First-principles data

With PBEsol, we obtain for CeNi2P2 (I4/mmm, #139) (biaxial ε∥ = +0.8%, (100) plane) a volume of 14.3 Å³/atom.